Calculated properties

- amorphous In-Ga-O with In:Ga = 1:1, Ga atom (bonded to 4 O; 2.63 Å from the defect) at an O vacancy with one H 3.2 Å away (charge -1; as H on metal; the missing O was bonded to 1 In and 2 Ga; the metals nearest to the vacant site are In at 1.7 Å, Ga at 1.7 Å, Ga at 2.2 Å, Ga at 2.6 Å and Ga at 3.5 Å): r²SCAN (remark: not checked against measurements; a learned potential made the glass; metals trap two of the electrons, and in HSE06 such forms are almost never as stable as charge +1; includes a lasting rearrangement of the glass; without the cell's charged background, about 0.2 eV higher per unit of positive charge; with the core hole its sign may differ) initial-state Ga 1s binding-energy shift (relative to its element's mean in the defect-free film) -0.13 eV, initial-state Ga 1s binding-energy shift (relative to the same atom without the defect) 0.05 eV
- amorphous Ga-Zn-O with Ga:Zn = 1:1, Ga atom (with a share of the trapped electrons; neighbours O at 1.87, 1.90 and 1.93 Å; nearest metal Ga at 2.71 Å; 1.58 Å from the defect) at an O vacancy (charge 0; the missing O was bonded to 2 Ga and 1 Zn; nearest metals Ga at 1.2 Å, Ga at 1.6 Å, Zn at 2.1 Å, Zn at 2.8 Å and Ga at 3.2 Å): r²SCAN (remark: not checked against measurements; a learned potential made the glass; with the core hole its sign may differ) initial-state Ga 1s binding-energy shift (relative to its element's mean in the defect-free film) 0.26 eV, initial-state Ga 1s binding-energy shift (relative to the same atom without the defect) 0.13 eV
- amorphous In-Ga-Zn-O (In:Ga:Zn = 2:3:1), Ga atom (bonded to 4 O; to 5 O without the defect; 3.06 Å from the defect) at interstitial H (charge -1; as a hydroxyl; nearest metals Ga at 2.3 Å, Zn at 2.5 Å, In at 2.6 Å, Ga at 3.1 Å and In at 3.1 Å): r²SCAN (remark: not checked against measurements; a learned potential made the glass; metals trap two of the electrons, and in HSE06 such forms are almost never as stable as charge +1; includes a lasting rearrangement of the glass; without the cell's charged background, about 0.2 eV higher per unit of positive charge; with the core hole its sign may differ) initial-state Ga 1s binding-energy shift (relative to its element's mean in the defect-free film) -0.09 eV, initial-state Ga 1s binding-energy shift (relative to the same atom without the defect) -0.25 eV
- amorphous Ga-Zn-O with Ga:Zn = 2:1, Ga atom (neighbours O at 1.90, 1.92, 1.93, 1.97 and 2.00 Å; nearest metal Zn at 2.96 Å; 3.78 Å from the defect) at an O vacancy (charge +2; the missing O was bonded to 2 Ga and 1 Zn; nearest metals Zn at 1.7 Å, Ga at 2.2 Å, Ga at 2.6 Å, Ga at 3.1 Å and Zn at 3.1 Å): r²SCAN (remark: not checked against measurements; a learned potential made the glass; includes a lasting rearrangement of the glass; without the cell's charged background, about 0.2 eV higher per unit of positive charge; with the core hole its sign may differ) initial-state Ga 1s binding-energy shift (relative to its element's mean in the defect-free film) -0.12 eV, initial-state Ga 1s binding-energy shift (relative to the same atom without the defect) -0.46 eV
- amorphous In-Ga-O with In:Ga = 1:2, Ga atom (bonded to 4 O; 3.99 Å from the defect) at an O vacancy holding one H (charge -1; as H on metal; the missing O was bonded to 1 In and 3 Ga; nearest metals Ga at 1.7 Å, Ga at 1.9 Å, Ga at 2.2 Å, In at 2.5 Å and Ga at 3.4 Å): r²SCAN (remark: not checked against measurements; a learned potential made the glass; it may ionize in a larger cell; metals trap two of the electrons, and in HSE06 such forms are almost never as stable as charge +1; without the cell's charged background, about 0.2 eV higher per unit of positive charge; with the core hole its sign may differ) initial-state Ga 1s binding-energy shift (relative to its element's mean in the defect-free film) 0.16 eV, initial-state Ga 1s binding-energy shift (relative to the same atom without the defect) -0.01 eV
- amorphous In-Ga oxide (In:Ga = 1:5), Ga atom (bonded to 4 O; 3.37 Å from the defect) at an O vacancy holding one H (charge +1; as H on metal; the missing O was bonded to 3 Ga; nearest metals Ga at 1.7 Å, Ga at 2.1 Å, Ga at 2.2 Å, Ga at 3.4 Å and Ga at 3.6 Å): r²SCAN (remark: not checked against measurements; a learned potential made the glass; the structure isn't a minimum in HSE06; without the cell's charged background, about 0.2 eV higher per unit of positive charge; with the core hole its sign may differ) initial-state Ga 1s binding-energy shift (relative to its element's mean in the defect-free film) 0.37 eV, initial-state Ga 1s binding-energy shift (relative to the same atom without the defect) 0.17 eV
- amorphous Ga-Zn-O with Ga:Zn = 5:1, Ga atom (bonded to 4 O; 3.84 Å from the defect) at interstitial H (charge -1; as H on metal; nearest metals Ga at 1.6 Å, Ga at 2.3 Å, Ga at 2.8 Å, Ga at 2.9 Å and Zn at 3.0 Å): r²SCAN (remark: not checked against measurements; a learned potential made the glass; usually not the lowest form at this charge; without the cell's charged background, about 0.2 eV higher per unit of positive charge; with the core hole its sign may differ) initial-state Ga 1s binding-energy shift (relative to its element's mean in the defect-free film) 0.25 eV, initial-state Ga 1s binding-energy shift (relative to the same atom without the defect) -0.01 eV
- amorphous Ga2O3, Ga atom (bonded to 5 O; 3.88 Å from the defect) at an O vacancy holding two H (charge +2; as one H on metal and a hydroxyl; the missing O was bonded to 3 Ga; nearest metals Ga at 1.8 Å, Ga at 1.8 Å, Ga at 2.3 Å, Ga at 2.9 Å and Ga at 3.3 Å): r²SCAN (remark: not checked against measurements; a learned potential made the glass; without the cell's charged background, about 0.2 eV higher per unit of positive charge; with the core hole its sign may differ) initial-state Ga 1s binding-energy shift (relative to its element's mean in the defect-free film) 0.28 eV, initial-state Ga 1s binding-energy shift (relative to the same atom without the defect) 0.20 eV